DFT results

With HSE06, we obtain for BeB$_2$C$_2$ (space group No. 59) a computed band gap of 1.1 eV.

With r²SCAN, we obtain for the (001) surface of lithium molybdenum oxide (Li$_5$MoO$_5$) (space group No. 12) (remark: may be polar) a surface energy of 1.2 J/m².

Calculations on NbGeH (space group No. 187) with r²SCAN yield a volume of 12 Å³ per atom.

Calculations on copper zinc oxide (Cu$_2$ZnO$_4$) (space group No. 141) with r2SCAN+U yield a share of the heat-carrying phonons' scattering that is by four-phonon collisions at 300 K by the Boltzmann equation in r2SCAN+U of 7.2 % and a rise in the lattice thermal conductivity in r2SCAN+U at 300 K with one isotope of each element of 4.3 %.